{"compound": "Sc₅Sn₂Sb₂", "space_group": "Cmce, No. 64", "method": "r²SCAN", "electrons per atom (filled shells, Sb 5s)": 1.6, "band centre from the Fermi level (filled shells, Sb 5s) [eV]": -9.82, "electrons per atom (filled shells, Sb 5p)": 4.0, "band centre from the Fermi level (filled shells, Sb 5p) [eV]": -3.00}
{"compound": "Rh₂Cm₅O₁₂", "space_group": "C2/m, No. 12", "method": "r²SCAN", "electrons per atom (filled shells, O 2p)": 4.8, "band centre from the Fermi level (filled shells, O 2p) [eV]": -3.42}
{"compound": "ZnSn2Br6", "space_group": "C2/c", "method": "r²SCAN+rVV10", "electrons per atom (filled shells, Zn 3d)": 10, "band centre from the valence band top (filled shells, Zn 3d) [eV]": -6.40, "electrons per atom (filled shells, Sn 5s)": 1.9, "band centre from the valence band top (filled shells, Sn 5s) [eV]": -5.12, "electrons per atom (filled shells, Sn 5p)": 1.5, "electrons per atom (filled shells, Br 4p)": 5.4}
{"compound": "Zr₈MnGa₂", "space_group": "Immm, No. 71", "method": "r²SCAN", "electrons per atom (filled shells, Ga 4p)": 2.5, "band centre from the Fermi level (filled shells, Ga 4p) [eV]": -2.28}
{"compound": "Sc₃Au₄Zn₂In₂", "space_group": "P3̄m1, No. 164", "method": "r²SCAN", "electrons per atom (filled shells, In 5s)": 1.3, "band centre from the Fermi level (filled shells, In 5s) [eV]": -5.53, "electrons per atom (filled shells, In 5p)": 2.3, "band centre from the Fermi level (filled shells, In 5p) [eV]": -3.17}
{"compound": "Au4GaBi2Sb", "space_group": "P2/m", "method": "r²SCAN", "electrons per atom (filled shells, Bi 6s)": 1.9, "band centre from the Fermi level (filled shells, Bi 6s) [eV]": -10.98, "electrons per atom (filled shells, Bi 6p)": 3.1, "band centre from the Fermi level (filled shells, Bi 6p) [eV]": -3.20, "electrons per atom (filled shells, Sb 5s)": 1.8, "band centre from the Fermi level (filled shells, Sb 5s) [eV]": -9.36}
{"compound": "Sr3Cr2O8", "space_group": "C2", "method": "r²SCAN+U", "electrons per atom (filled shells, Cr 3d)": 3.9, "band centre from the valence band top (filled shells, Cr 3d) [eV]": -5.12, "electrons per atom (filled shells, O 2p)": 5.0, "band centre from the valence band top (filled shells, O 2p) [eV]": -4.12}
{"compound": "CaAu2Si", "space_group": "Cmcm", "method": "r²SCAN", "electrons per atom (filled shells, Au 5d)": 9.7, "band centre from the Fermi level (filled shells, Au 5d) [eV]": -5.27, "electrons per atom (filled shells, Si 3p)": 3.4, "band centre from the Fermi level (filled shells, Si 3p) [eV]": -3.78}
{"compound": "Sc₁₁Pd₄Au₉", "space_group": "Cmmm, No. 65", "method": "r²SCAN", "electrons per atom (filled shells, Sc 3d)": 1.8, "band centre from the Fermi level (filled shells, Sc 3d) [eV]": -2.40, "electrons per atom (filled shells, Pd 4d)": 9.3, "band centre from the Fermi level (filled shells, Pd 4d) [eV]": -3.74, "electrons per atom (filled shells, Au 5d)": 9.6, "band centre from the Fermi level (filled shells, Au 5d) [eV]": -5.08}
{"compound": "C5H6ClN3O", "space_group": "P21/c", "method": "r²SCAN+rVV10", "electrons per atom (filled shells, C 2p)": 2.4, "band centre from the valence band top (filled shells, C 2p) [eV]": -5.95, "electrons per atom (filled shells, H 1s)": 0.6, "band centre from the valence band top (filled shells, H 1s) [eV]": -6.36, "electrons per atom (filled shells, O 2p)": 4.1, "band centre from the valence band top (filled shells, O 2p) [eV]": -5.03}
{"compound": "C16H32CoN6O14", "space_group": "P-1", "method": "r²SCAN+rVV10", "electrons per atom (filled shells, N 2p)": 3.0, "band centre from the valence band top (filled shells, N 2p) [eV]": -5.82, "electrons per atom (filled shells, H 1s)": 0.5, "band centre from the valence band top (filled shells, H 1s) [eV]": -7.47, "electrons per atom (filled shells, Co 3d)": 7.2, "band centre from the valence band top (filled shells, Co 3d) [eV]": -1.81}
{"compound": "La₂Ni₅Ir₅", "space_group": "Pmmm, No. 47", "method": "r²SCAN", "electrons per atom (filled shells, Ir 5d)": 7.9, "band centre from the Fermi level (filled shells, Ir 5d) [eV]": -3.03}
{"compound": "alpha-gallia", "space_group": "R3̄c, No. 167", "method": "r²SCAN", "electrons per atom (filled shells, Ga 4s)": 0.5, "band centre from the valence band top (filled shells, Ga 4s) [eV]": -5.46, "electrons per atom (filled shells, Ga 4p)": 0.7, "band centre from the valence band top (filled shells, Ga 4p) [eV]": -3.37, "electrons per atom (filled shells, O 2p)": 4.9, "band centre from the valence band top (filled shells, O 2p) [eV]": -2.23}
{"compound": "NaTl₂AsCl₆", "space_group": "R3̄, No. 148", "method": "r²SCAN+rVV10", "electrons per atom (filled shells, Cl 3p)": 5.4, "band centre from the valence band top (filled shells, Cl 3p) [eV]": -1.97}
{"compound": "Ca₅Au₃", "space_group": "P6₃/mcm, No. 193", "method": "r²SCAN", "electrons per atom (filled shells, Au 5d)": 9.9, "band centre from the Fermi level (filled shells, Au 5d) [eV]": -4.88}
{"compound": "lead zirconium oxide", "space_group": "I4/mcm, No. 140", "method": "r²SCAN", "electrons per atom (filled shells, O 2p)": 4.9, "band centre from the valence band top (filled shells, O 2p) [eV]": -2.28}